Computed values

SiO2 on Si(001), O atom (bonded to 2 Si at 1.61 to 1.63 Å with an angle of 152°; 3.2 Å from the defect's centre; 0.4 Å into the amorphous SiO2 from the interface) at a regular Si-Si bond with added H (charge +1; 0.1 Å into the Si from the interface) in a stack / PBEsol ΔSCF on HSE06 geometries (remark: atoms' shifts narrowly missed their lab check; one small model of the interface; the passivant doesn't stay bonded at the defect; the named bond stays whole, and another breaks) / O 1s binding energy shift with respect to the same atom without the defect 0.65 eV / O 1s binding-energy shift excluding final-state screening, vs. the same atom with no defect 0.76 eV / final-state contribution to the O 1s core-level shift relative to the same atom without the defect -0.11 eV
clean AlN(10-10), ordered monolayer of the carboxylic acid C8H8O2 (R-COOH → RCOO* + H*, R = benzyl, H* on a surface anion) / rev-vdW-DF2 (remark: this kind of calculation missed its lab check) / grafting density σ with minimum energy per molecule (σ = 2.59, 3.24 or 4.32) 2.59 molecules/nm²
amorphous phase of HfAl₂O₅, reaction Hf-O + H2 → Hf-H + H-O of one molecule with one Hf-O bond, at one 2.11 Å bond picked as typical, with the attacked Hf bonded to 8 O, and the leaving O to 2 Al and 1 Hf at angles of 106° and 113° to the bond / PBE0-D3(BJ) on r2SCAN+rVV10 geometries (remark: barely checked against measurements; a learned potential made the glass; other bonds change too; probably about 0.2 eV too low, to judge by coupled cluster on molecules; the search is unsure in glasses with a metal; the attacked bond doesn't fully break) / TS energy (relative to the isolated molecule and bare glass) 2.16 eV / ΔE‡ relative to the molecule's lowest minimum beside the bond 0.93 eV
reaction AlH3(N(CH3)3)* → AlH3* + N(CH3)3* on Rh(111) precovered with 1.3 hfac per nm², 1.57 nm² cell, hfac: hexafluoroacetylacetonate / harmonic transition-state theory on r2SCAN+rVV10//rev-vdW-DF2 (remark: the same calculation in rev-vdW-DF2 missed its lab check on clean surfaces' barriers; it may split as it lands; only an estimate, as no saddle converged; the slab's lower magnetic state isn't used; may be too fast, as any rise to the separated fragments isn't counted) / base-10 logarithm of the forward reaction rate constant in s⁻¹ at 200 °C -14.8 / base-10 logarithm of the forward reaction rate constant in s⁻¹ at 300 °C -9.7 / base-10 logarithm of the forward reaction rate constant in s⁻¹ at 400 °C -6.1
reaction Al(CH3CH(CH2)CH3)3* → Al(CH3CH(CH2)CH3)2* + CH3CH(CH2)CH3* on Al/Cu-terminated θ-CuAl2(101) / harmonic transition-state theory on RPBE//rev-vdW-DF2 (remark: the reactant is unbound in this method, so this means little) / base-10 logarithm of the forward reaction rate constant in s⁻¹ at 200 °C 9.5 / base-10 logarithm of the forward reaction rate constant in s⁻¹ at 300 °C 9.9 / base-10 logarithm of the forward reaction rate constant in s⁻¹ at 400 °C 10.2
Si adatom defect in free-standing monolayer MoSi₂N₄ / dielectric-dependent range-separated hybrid r2SCAN / preferred charge state when the Fermi level lies at the middle of the band gap 0.00 e / q_max (stable charge states) 1 e / lowest thermodynamically stable charge state -1 e
surface-chlorinated monoclinic HfO₂(-111) (Cl coverage: 9.2 atoms/nm²), reaction Hf* + 4 Cl* + 4 CH3COOH(g) → Hf vacancy + Hf(CH3COO)4(g) + 4 HCl(g) at a top Hf atom (originally bonded to 4 O and 3 Cl), 1.31 nm² cell / r2SCAN+rVV10 (remark: this method missed its lab check on which materials etch; includes the strain of a crowded layer; may include a rearrangement of the surface) / ΔE_rxn per atom removed (overall reaction) 0.99 eV
a-Ga-Zn-O (Ga:Zn = 1:5) containing an O_i defect, at a site where it rests at charge 0 as a peroxide ion, with O bonded to Zn at 2.02 Å, Zn at 2.03 Å, Zn at 2.10 Å, and O bonded to Zn at 1.96 Å, Zn at 2.16 Å / r2SCAN (remark: a learned potential made the glass; not checked against measurements, and a related check on crystals missed; one site in one model; a lower form exists; includes a lasting rearrangement of the glass) / (-2/0) transition level above the valence band 0.36 eV
α-Al2O3 (R-3c), Ca on Al's site next to Ca on Al's site, charge -1, spin 1/2, about C1 symmetry, nucleus: Al with 6 O at 1.85 to 1.98 Å, 2.76 Å from the atom with the most spin / r2SCAN on HSE06 geometries / aluminum-27 nuclear quadrupole coupling eQV_zz/h -2.67 MHz / N↑ − N↓ in the atom's Voronoi cell -0.004 electrons
zircon-type HfSiO₄, (La_Hf–P_Si) defect complex, charge -1, spin 1/2, about C1 symmetry, nucleus: O with 1 P at 1.61 Å and 2 Hf at 2.18 to 2.30 Å, 1.61 Å from the atom with the most spin / HSE06 (remark: this charge is never the stable one) / ¹⁷O A_iso -35.8 MHz / anisotropic ¹⁷O hyperfine coupling constant b (A∥ = a + 2b) -6.73 MHz / ¹⁷O NQCC -5.78 MHz / asymmetry parameter of the electric-field-gradient (EFG) tensor 0.46 / N↑ − N↓ in the atom's Voronoi cell 0.044 electrons / spin-up minus spin-down s occupation in the atom's PAW sphere 0.004 electrons
P-3m1 HfS₂ doped with 1.7×10^21 cm^-3 V on Hf sites (11.1% substitution), bulk layered crystal, periodic array of neutral dopants, at the undoped r2SCAN+rVV10 lattice, no spin-orbit coupling / r2SCAN on r2SCAN+rVV10 geometries (remark: not checked against measurements) / M_tot per dopant 1.01 μ_B / local magnetic moment of V 1.22 μ_B / magnetic moment on the ligands of V -0.17 μ_B
β-Si₃N₄(0001) with surface densities of 6.0 nm⁻² for NH₂ and 6.0 nm⁻² for NH, band of the twist of NH2 bonded to Hf and Si (mixed with the wag of NH2 bonded to Hf and Si; the higher in wavenumber of 2 such; one mode per cell) at the reacting site after the step N-HfCl(NH2)2* + NH3 → N-Hf(NH2)3* + HCl (earlier: HfCl4 binds at N-H and loses Cl as HCl, then NH3 replaces the grafted group's Cl with NH2, releasing HCl (twice)), 1.5 nm² cell / r2SCAN+rVV10 (remark: not checked against measurements; the product may have lower forms) / IR intensity per cell with the field normal to the surface 19 km/mol